DFT results

Calculations on the (100) surface of MgCr2O4 [Fd-3m] with DFT (r2SCAN) (remark: may be polar) yield a surface energy σ of 2.02 J/m2. With DD-RSH-CAM, as a correction to r2SCAN+rVV10, we obtain for the LiCs2SiSe (001) surface [P-42m] a depth of the valence band maximum below the vacuum level from DD-RSH-CAM of 1.97 eV and an electron affinity χ calculated with DD-RSH-CAM of -0.67 eV. With hybrid DFT (HSE06), we obtain for Ag2Te2O7 [Imma] a theoretical smallest direct gap of 0.70 eV and a theoretical Eg^SOC of 0.65 eV. With DFT (r2SCAN), we obtain for rhodium palladium phosphide (RhPdP) [Pnma] a shear modulus μ of 61 GPa and an elastic modulus of 164 GPa. Calculations on the point defect He_i in barium zirconium oxide (Ba2Zr7O16) [P6_3/m] with DFT (r2SCAN) (remark: in a cell of 50 atoms) yield a binding energy of a single interstitial He atom of -0.89 eV and a relaxation volume of one He interstitial of 2.4 Å^3. With DFT (r2SCAN), we obtain for Co2SeS3 [R-3] a B0 of 109 GPa. With DFT (r2SCAN), we obtain for cesium platinum germanide (CsPt2Ge2) [Fmmm] a ρ of 8.42 g/cm³, an energy above the lowest-energy combination of other phases of -43 meV per atom, a cohesive energy of 4.47 eV/atom and a total density of states (TDOS) at EF of 0.24 per eV per atom. Calculations on SbAs7O20 [P1] with DFT (r2SCAN) yield a ρ of 4.83 g/cm³, an energy above the lowest-energy combination of other phases of 61 meV per atom and a cohesive energy of 4.03 eV/atom. With DFT-PBEsol, we obtain for Ti4V2Ga2Ge4C3 [C2/c] a B0 of 151 GPa. With DFT (r2SCAN), we obtain for Al2Ag3Si2O9 [I4_1/amd] a ρ of 3.40 g/cm³, a cohesive energy of 5.20 eV/atom and a total density of states (TDOS) at EF of 0.351 per eV per atom. Calculations on Ta5Nb3O20 [C2/m] with DFT (r2SCAN) yield a B0 of 174 GPa. With DFT (r2SCAN), we obtain for Mn2SiB2 [Cmmm] a B0 of 176 GPa. Calculations on intermetallic ScZr3Fe2Al6 [R3m] with DFT (r2SCAN) yield a ρ of 4.82 g/cm³, an energy above the lowest-energy combination of other phases of 12 meV per atom, a cohesive energy of 4.82 eV/atom and a total density of states (TDOS) at EF of 0.64 per eV per atom. Calculations on α-tetraselenium tetranitride with hybrid DFT (HSE06) yield a theoretical smallest direct gap of 2.74 eV. Calculations on Li2SnF6 (lithium hexafluorostannate) [P-31m] with r2SCAN+rVV10 yield a ρ of 3.83 g/cm³, an energy above the lowest-energy combination of other phases of 113 meV per atom and a cohesive energy of 4.23 eV/atom. With r2SCAN+rVV10, we obtain for PdAlGe2Ir2Te3 [P2_1/c] an energy above the lowest-energy combination of other phases of 58 meV per atom. Calculations on lithium indium vanadium oxide (Li3InV2O8) [R3] with DFT (r2SCAN) yield an energy above the lowest-energy combination of other phases of 50 meV per atom. Calculations on intermetallic BaPdGa6 [P4/mmm] with r2SCAN+rVV10 yield a ρ of 6.90 g/cm³, an energy above the lowest-energy combination of other phases of -5 meV per atom, a cohesive energy of 3.62 eV/atom and a total density of states (TDOS) at EF of 0.28 per eV per atom. Calculations on CaC2-II [C2/c] with DFT (r2SCAN) yield a theoretical energy band gap of 2.31 eV. With DFT (r2SCAN), we obtain for Al17Gd12Si3O45N3 [P1] a formation enthalpy of -3.36 eV/atom. With DFT (r2SCAN), we obtain for CdGeN2 (cadmium germanium nitride) [Pna2_1] an ε∞ (r2SCAN) of 6.10. Calculations on the corundum-type titanium sesquioxide (11-23) surface [R-3c] with DFT (r2SCAN) yield a surface energy σ of 1.57 J/m2. Calculations on Ba3Bi2P4O16 [C2/c] with hybrid DFT (HSE06) yield a theoretical energy band gap of 5.60 eV. Calculations on the (012) surface of YBCO (Ba2YCu3O7) with DFT (r2SCAN) yield a surface energy σ of 1.00 J/m2.